Calculated properties

Rh2Ba8F (#12)
functional: r2SCAN+rVV10
layer thickness between outermost atomic planes: 4.38 Å
bulk layer spacing d: 7.39 Å
shortest interlayer contact distance d_min: 4.51 Å

Sc0.25Cr0.75N (Fm-3m), random alloy
functional: HSE06
calculated VBM–CBM gap: 1.53 eV

monoclinic HfO2 (P21/c), Si on Hf's site next to a vacancy of O
functional: HSE06
remark: some electrons of Si_Hf–v_O(-4) may be the host's own
(2-/4-) thermodynamic transition level above the valence band edge: 5.22 eV
(2-/4-) thermodynamic transition level below the conduction band edge: 0.47 eV

CaMnBi2 (P4/nmm), (100) surface, ending in CaMnBi2 over CaMnBi2
functional: r2SCAN+rVV10
workfunction: 3.88 eV

AlTlGeS3 (#11), point defect Mg_Al, under the most favorable growth conditions for the defect
functional: r2SCAN with HSE06 band edges
defect formation energy at mid-gap: -0.13 eV

monoclinic ZrO2 (P21/c), C on O's site, site 4e at 0.43 0.17 0.66
functional: HSE06
remark: further charges may be stable
no-phonon line energy for electron trapping by the defect in charge state +4: 2.74 eV
reorganisation energy λ for electron capture by a centre of charge +4: 1.15 eV
average phonon energy for electron capture in charge state +4: 90 meV
Huang–Rhys factor S (lower bound, electron capture, q = +4): 12.8
classical electron capture barrier for charge state +4: 0.55 eV
peak photon energy emitted if electron capture by the +4 charge state is radiative: 1.59 eV

W2ZrO8 (#164)
functional: r2SCAN+rVV10
E_exf: 34.0 meV Å⁻²
energy of exfoliation: 95 meV per atom
ionisation energy of the monolayer: 9.32 eV

K2Zr(BO3)2 (R-3m), Ba on K's site
functional: r2SCAN with HSE06 band edges
(+/0) thermodynamic transition level above the valence band edge: 4.41 eV
(+/0) thermodynamic transition level below the conduction band edge: 0.89 eV